Calculated properties

Task: estimate the r²SCAN result for tetragonal Dy₂LuPbB(101) surface [P4/mmm].
Answer: surface energy 1.38 J/m2